{"formula": "Fe2AsI", "case": "atomically thin sheet", "xc": "GGA-PBEsol", "magnetization M [μ_B/atom]": 1.33}
{"formula": "MnPbO3", "sg": "R-3c", "case": "at 2.5 GPa", "xc": "GGA-PBEsol", "magnetization M [μ_B/atom]": 0.60}
{"formula": "tetragonal Ni2Gd2Mg", "sg": "P4/mbm, No. 127", "xc": "PBE+U", "magnetization M [μ_B/atom]": 2.94}
{"formula": "lacunar spinel AlMo4S8", "sg": "F-43m, No. 216", "xc": "GGA-PBEsol", "remark": "doubtful: the smearing may have much effect on the result", "magnetization M [μ_B/atom]": 0.04}
{"formula": "triclinic CoPt2CrO4", "sg": "P-1, No. 2", "case": "+2.4% biaxial strain in the (010) plane", "xc": "GGA-PBEsol", "magnetization M [μ_B/atom]": 0.00}
{"formula": "cubic iron platinum", "sg": "Pm-3m, No. 221", "xc": "GGA-PBEsol", "remark": "not the ground state", "magnetization M [μ_B/atom]": 1.71, "experiment": "FePt (L1_0, P4/mmm): saturation moment per atom = 1.7 μB (approximate value, magnetometry)"}
{"formula": "orthorhombic Co2SrO3", "sg": "Cmmm, No. 65", "case": "spins alternating (001) planes", "xc": "PW91+U", "magnetization M [μ_B/atom]": 0.00}
{"formula": "tetragonal FeCrLi2O4", "sg": "I-4m2, No. 119", "xc": "GGA-PBE", "magnetization M [μ_B/atom]": 0.89}
{"formula": "monoclinic Nb2MnInO8", "sg": "C2/c, No. 15", "xc": "r²SCAN", "magnetization M [μ_B/atom]": 0.33}
{"formula": "orthorhombic Sn4AlCr2Ti4", "sg": "Immm, No. 71", "xc": "GGA-PBE", "magnetization M [μ_B/atom]": 0.24}
{"formula": "monoclinic GaMnLi2O4", "sg": "C2, No. 5", "xc": "r²SCAN", "magnetization M [μ_B/atom]": 0.17}
{"formula": "orthorhombic Ni3PtFe4", "sg": "Cmmm, No. 65", "xc": "GGA-PBE", "magnetization M [μ_B/atom]": 1.63}
{"formula": "tetragonal TaTiO4", "sg": "P-4m2, No. 115", "xc": "RPBE", "magnetization M [μ_B/atom]": 0.16}
{"formula": "ZnBi2MnO6", "sg": "R3", "xc": "PBE+U", "magnetization M [μ_B/atom]": 0.30}
{"formula": "monoclinic FeMnLi2O4", "sg": "P2, No. 3", "case": "-1% biaxial strain in the (001) plane", "xc": "GGA-PBE", "magnetization M [μ_B/atom]": 0.00}
{"formula": "FeCo5Pt6", "sg": "Cmmm", "case": "+3% biaxial strain in the (001) plane", "xc": "GGA-PBE", "magnetization M [μ_B/atom]": 1.23}